DFT results

The As$_\text{O}$ defect (next to 2 Ti) in trigonal barium tantalum titanium oxide Ba$_{3}$TaTi$_{2}$O$_{9}$ (P$\bar{3}$m1) (1 in 18) was studied in SevenNet-l3i5 (machine-learned potential), where its substitutional energy equals 6.54 eV. The Ga$_\text{Zn}$ defect in rhombohedral zinc silicon diarsenide (R3m) (1 in 7) was studied in PET-MAD-S 1.6 (machine-learned potential), where its substitutional energy equals -0.07 eV. Within PET-OMAD-S (machine-learned potential), Bi substituting for Ta in Ti2TaNbRu4 (P4/mmm) (1 in 4) is found to have a substitutional energy of 1.75 eV. Within SevenNet-l3i5 (machine-learned potential), the O$_\text{N}$ defect (site 1 of 2) in hexagonal boron nitride (P$\bar{6}$m2) (1 in 18) (remark: doubtful: it includes the strain energy of another functional's geometry) is found to have a substitutional energy of -0.94 eV. Within MACE-MPA-0 (machine-learned potential), the Sb$_\text{S}$ defect in cubic zirconium oxide sulfide (P2$_{1}$3) (1 in 8) is found to have a substitutional energy of 3.80 eV. Within rev-vdW-DF2, the In$_\text{W}$ defect in hexagonal ordered W$_{0.5}$Mo$_{0.5}$Te$_{2}$ (P$\bar{6}$m2) (1 in 4) is found to have a substitutional energy of 2.11 eV. Within DFT-PBE, the Cd$_\text{Al}$ defect (site 5 of 6) in trigonal ordered AlAs$_{0.5}$P$_{0.5}$ (P3m1) (1 in 18) (remark: doubtful: it includes the strain energy of another functional's geometry) is found to have a substitutional energy of 1.65 eV. Within r2SCAN+D3(BJ)-ATM, the Cd$_\text{Sc}$ defect (6-fold site) in monoclinic scandium gallium oxide ScGaO$_{3}$ (Cm) (1 in 6) (remark: doubtful: it includes the strain energy of another functional's geometry) is found to have a substitutional energy of 7.95 eV. The Na$_\text{Zr}$ defect in rhombohedral ordered Zr$_{0.5}$Ti$_{0.5}$C (R$\bar{3}$m) (1 in 7) was studied in DFT-PBEsol (remark: doubtful: it includes the strain energy of another functional's geometry), where its substitutional energy equals 7.20 eV. In substituting for Mg in MgZnO2 (R-3m) (under -1.6% of biaxial strain in the (0001) plane ({111} on the underlying cubic axes), 1 in 7) was studied in DFT-PBE, where its substitutional energy equals 5.01 eV. Within PET-OMat-S (machine-learned potential), the Mo$_\text{Nb}$ defect in hexagonal ordered Ta$_{0.5}$Nb$_{0.5}$C (P$\bar{6}$m2) (1 in 8) is found to have a substitutional energy of 0.77 eV. Within r2SCAN+SOC, B substituting for C (site 2 of 3) in Mo6C5 (C2/m) (1 in 15) (remark: doubtful: it includes the strain energy of another functional's geometry) is found to have a substitutional energy of -0.64 eV. Within PET-OMat-S (machine-learned potential), the Ga$_\text{Ge}$ defect in monoclinic GeSi$_{2}$O$_{6}$ (C2) (1 in 4) is found to have a substitutional energy of 1.24 eV. The Ge$_\text{B}$ defect in orthorhombic Al$_{3}$BN$_{4}$ (Cmc2$_{1}$) (1 in 8) was studied in MACE-MPA-0 (machine-learned potential), where its substitutional energy equals 1.32 eV. The Mo$_\text{Fe}$ defect in tetragonal lithium iron phosphide LiFeP (P4/nmm) (1 in 8) was studied in MACE-MPA-0 (machine-learned potential), where its substitutional energy equals 0.90 eV. Within DFT-PBE, the N$_\text{O}$ defect (4-fold site) in monoclinic silver copper oxide AgCu$_{7}$O$_{4}$ (P2/m) (1 in 8) (remark: doubtful: it includes the strain energy of another functional's geometry) is found to have a substitutional energy of 2.26 eV. Within DFT-PBEsol, the Sc$_\text{In}$ defect in delafossite copper indium oxide (R$\bar{3}$m) (1 in 7) is found to have a substitutional energy of -4.73 eV. The Ge$_\text{Si}$ defect (next to 4 Co) in orthorhombic cobalt nickel silicide Co$_{3}$NiSi$_{8}$ (Pmmm) (1 in 16) was studied in DFT (r2SCAN), where its substitutional energy equals 0.79 eV. Within SevenNet-0 (machine-learned potential), Cl substituting for O (site 2 of 5) in ZnPb2SnO5 (P3m1) (1 in 20) (remark: doubtful: it includes the strain energy of another functional's geometry) is found to have a substitutional energy of 1.35 eV. The Sb$_\text{Si}$ defect (site 1 of 2) in monoclinic ordered Ge$_{0.25}$Si$_{0.75}$O$_{2}$ (C2) (1 in 12) was studied in r2SCAN+D3(BJ) (remark: doubtful: it includes the strain energy of another functional's geometry), where its substitutional energy equals 6.89 eV. Within DFT-PBEsol, the As$_\text{Ge}$ defect (site 4 of 9) in rhombohedral ordered Ge$_{0.9}$Si$_{0.1}$ (R3m) (1 in 36) (remark: doubtful: it includes the strain energy of another functional's geometry) is found to have a substitutional energy of 0.34 eV. The Bi$_\text{Ge}$ defect (site 1 of 2) in hexagonal ordered Si$_{0.5}$Ge$_{0.5}$ (P6$_{3}$mc) (1 in 16) was studied in MACE-MPA-0 (machine-learned potential), where its substitutional energy equals 1.22 eV. Cl substituting for S (site 2 of 4) in ZrSnS4 (P-3m1) (1 in 24) was studied in SevenNet-l3i5+D3(BJ) (machine-learned potential), where its substitutional energy equals -0.62 eV. Within DFT-PBEsol, the Zn$_\text{Cu}$ defect in L12 Au$_{3}$Cu (1 in 8) is found to have a substitutional energy of -0.45 eV.